## (101)-oriented Pd2Nb3 surface (I4/mmm), 11.0 Å thick film
HSE06 results
electronic density of states near the Fermi level (within about 0.2 eV): 0.684 states/eV per atom

## Rh2RuZr3 (P4/mmm)
HSE06 results
electronic density of states near the Fermi level (within about 0.4 eV): 0.626 states/eV per atom

## chalcopyrite CGSe, substitutional Hf impurity at the Ga site, with 25% hafnium
PBEsol results
remark: doubtful
total magnetic moment per cell: 0.100 μB
largest local magnetic moment (spin contribution): 0.038 μB

## CaHOF (Pmn21), (100) surface, 10.6 Å film
TASK results
remark: doubtful: the result may have an error that comes from the set-up or the analysis
calculated electronic band gap: 6.0 eV